| compound | case | method | remark | core-level Hf 4f7/2 binding energy (from the vacuum level of the adsorbate-free surface, calibrated to one measured line) [eV] |
|---|---|---|---|---|
| bare m-HfO₂(1̄11) surface | surface Hf atom (bonded to 5 O, and to 2 F of the adsorbate; 0.4 Å below the adsorbate-free surface's top heavy atom) beside reacted XeF2 (split into Xe (on Hf) and 2 × F (on Hf)), at a coverage of 0.76/nm² | r²SCAN ΔSCF on r²SCAN+rVV10 geometries | its lab check passed, but had no case like this; its calibration, in a metal, may not carry over; other products may be lower; less sure for a transition metal in a compound | 21.61 |
| OH-terminated α-cristobalite SiO₂(101) bearing 4.9 single Si–OH groups per square nanometer | Hf atom (in Br2HHfO; bonded to O and 2 Br, and to 2 O of the surface) of the adsorbed product of the step O-HfBr3* + H2O → O-HfBr2(OH)* + HBr (earlier: HfBr4 binds at O-H and loses Br as HBr), at a coverage of 0.61/nm² | HSE06 ΔSCF on r²SCAN+rVV10 geometries | its lab check passed, but had no case like this; its calibration, in a metal, may not carry over; the product may have lower forms; less sure for a transition metal in a compound | 22.56 |